We ran r2SCAN ΔSCF on r2SCAN+rVV10 geometries on an F atom (in C2H5F4W; bonded to W; accepting an H bond from O; one of 3 alike) of the adsorbed product of the step O-WF5* + BEt3 → O-WEtF4* + BEt2F (earlier: WF6 binds at O-H and loses F as HF) on low-cristobalite SiO2 (101) facet terminated by single silanols at 4.9/nm² (coverage = 0.61/nm2) (remark: not checked against measurements; the product may have lower forms) and found that its F 1s core-electron binding energy shift (ΔCEBE) relative to F bound to W in an isolated WF6 molecule is -2.07 eV, its initial-state term of ΔE_B(F 1s) relative to F attached to W in WF6 gas is -1.02 eV and its final-state relaxation contribution to the F 1s chemical shift from fluorine bonded to tungsten in the free WF6 molecule is -1.05 eV.

We ran r2SCAN ΔSCF on r2SCAN+rVV10 geometries on an F atom (bonded to Si of the surface; one of 2 alike) of reacted SF4 (split into F2S (on Si) and 2 × F (on Si)) on Si(100)-(2×1), with one H on each dimer atom (coverage 0.85 per nm²) (remark: not checked against measurements; other products may be lower) and found that its F 1s binding energy minus the mean 1s binding energy of the inequivalent F atoms bonded to S in gaseous SF4 is -3.71 eV, its initial-state part of the F 1s shift (relative to F bonded to S in gaseous SF4, the mean over its unlike such atoms) is -1.98 eV and its final-state (screening) part of the F 1s shift (relative to F bonded to S in gaseous SF4, the mean over its unlike such atoms) is -1.73 eV.

We ran r2SCAN ΔSCF on r2SCAN+rVV10 geometries on an F atom (bonded to Al of the surface) of the adsorbed product of the step MoF6 → MoF5* + F* on clean α-Al2O3(0001) slab (coverage = 0.73/nm2) (remark: not checked against measurements; the product may have lower forms) and found that its F 1s core-electron binding energy shift (ΔCEBE) relative to F bound to Mo in an isolated MoF6 molecule is -4.14 eV, its initial-state term of ΔE_B(F 1s) relative to F attached to Mo in MoF6 gas is -4.45 eV and its final-state relaxation contribution to the F 1s chemical shift from fluorine bonded to molybdenum in the free MoF6 molecule is 0.31 eV.

When an F atom (bonded to 3 Ru of the surface; one of 2 alike) of reacted F2 (split into 2 × F (on Ru)) on uncovered (0001) face of ruthenium (coverage = 0.99/nm2) is calculated with r2SCAN ΔSCF on r2SCAN+rVV10 geometries (remark: not checked against measurements; other products may be lower), the ΔBE(F 1s) relative to F-bonded F in F2 gas, after adding the adsorbate-free surface work function Φ is -8.55 eV, the F 1s core-level shift in the initial-state approximation (referenced to F bonded to F in gas-phase F2, with the pre-adsorption work function added) is -3.21 eV and the core-hole relaxation part of the work-function-corrected ΔE_B(F 1s) w.r.t. F bound to a neighbouring F in gas-phase F2 (adsorbate-free surface's φ added) is -5.34 eV.

We ran r2SCAN ΔSCF on r2SCAN+rVV10 geometries on an F atom (bonded to Si and Ti of the surface) of reacted WF6 (split into F4W (on Si and Ti), F (on Si and Ti) and F (on Ti)) on bare C54-TiSi2(001) (coverage 0.64 per nm²) (remark: not checked against measurements; the thin slab distorts; the surface is metastable, as it has a lower form; other products may be lower) and found that its F 1s core-level shift (CLS) from F bound to W in gas-phase WF6 after conversion to the vacuum scale by adding the adsorbate-free surface's work function is -3.77 eV, its F 1s XPS shift due to initial-state effects, relative to W-bound F in WF6 vapor, after adding the work function of the surface without adsorbate is -1.19 eV and its final-state term of ΔBE(F 1s) vs. F bonded to W in gas-phase WF6, after adding the work function Φ of the adsorbate-free surface is -2.58 eV.

We ran r2SCAN ΔSCF on a F interstitial defect complexed with substitutional Ge on the Ga site in wurtzite gallium nitride (P63mc) (charge 0, atom: F with 1 Ge at 1.95 Å, 2 Ga at 1.99 Å and 6 N at 2.28 to 2.42 Å, part of the defect) (remark: such values missed their lab check, which had only other elements) and found that its F 1s core-level shift with respect to F_N in the +2 charge state is -2.75 eV, its initial-state term of ΔE_B(F 1s) (reference: F on the N site, defect charge +2) is -3.32 eV and its final-state contribution to the F 1s core-level shift relative to F on the N site in charge state +2 is 0.57 eV.

When an F atom (bonded to C, and to Hf of the surface) of intact adsorbed CHF3 on amorphous HfO2 bearing 6.7 OH groups per square nanometer (coverage = 0.84/nm2) is calculated with HSE06 ΔSCF on r2SCAN+rVV10 geometries (remark: not checked against measurements; one small patch, and a learned potential made the glass), the F 1s core-electron binding energy shift (ΔCEBE) relative to F bound to C in an isolated CHF3 molecule is -1.42 eV.

We ran PBEsol ΔSCF on r2SCAN geometries on a F interstitial defect complexed with substitutional Sn on the Ga site in IGZO (InGaZnO4) (P2/m) (Ga and Zn ordered in rows, charge 0, atom: F with 1 Sn at 2.03 Å, 2 Zn at 2.04 Å and 6 O at 2.38 to 2.45 Å, part of the defect) (remark: such values missed their lab check, which had only other elements) and found that its F 1s core-level shift with respect to F_O in the +1 charge state is -1.24 eV.

We ran RPBE ΔSCF on r2SCAN+rVV10 geometries on an F atom (bonded to Ir of the surface; one of 2 alike) of reacted F2 (split into 2 × F (on Ir)) on (111) surface of iridium with 25% of its fcc hollows occupied by oxygen in a 2×2 superstructure (coverage = 0.98/nm2) (remark: not checked against measurements; other products may be lower) and found that its ΔBE(F 1s) relative to F-bonded F in F2 gas, after adding the adsorbate-free surface work function Φ is -9.28 eV.

When F on O's site in Si2N2O (Cmc21) (charge -1, atom: F with 1 Si at 1.77 Å, part of the defect) is calculated with r2SCAN ΔSCF (remark: such values missed their lab check, which had only other elements), the F 1s core-level shift with respect to F_O in the +1 charge state is -5.83 eV, the initial-state term of ΔE_B(F 1s) (reference: F on the O site, defect charge +1) is -5.42 eV and the final-state contribution to the F 1s core-level shift relative to F on the O site in charge state +1 is -0.41 eV.

When an F atom (in C4F4; bonded to C; F-C 1.37 Å; one of 2 alike) of reacted hexafluorobutadiene (split into 2 × F (on Al) and C4F4 (on Al and Ni)) on bare NiAl (110) substrate (coverage = 1.08/nm2) is calculated with RPBE ΔSCF on r2SCAN+rVV10 geometries (remark: not checked against measurements; other products may be lower), the chemical shift ΔE_b of the F 1s photoelectron line against C4F6 vapour (F on C, 1.31 Å from its non-hydrogen neighbour) once the substrate's work function before adsorption is added is -4.35 eV.

When an F atom (bonded to W; F-W 1.83 Å; one of 2 alike) of intact adsorbed WF6 on clean NiSi(010) surface (indexed in Pnma with b as the shortest axis) (coverage = 0.89/nm2) is calculated with r2SCAN ΔSCF on r2SCAN+rVV10 geometries (remark: not checked against measurements; the thin slab distorts; the surface is metastable, as it has a lower form; partly dissociated, with a bond stretched by over 18%; at best metastable, as a reacted form is lower), the F 1s core-level shift (CLS) from F bound to W in gas-phase WF6 after conversion to the vacuum scale by adding the adsorbate-free surface's work function is -3.55 eV, the F 1s XPS shift due to initial-state effects, relative to W-bound F in WF6 vapor, after adding the work function of the surface without adsorbate is -0.78 eV and the final-state term of ΔBE(F 1s) vs. F bonded to W in gas-phase WF6, after adding the work function Φ of the adsorbate-free surface is -2.77 eV.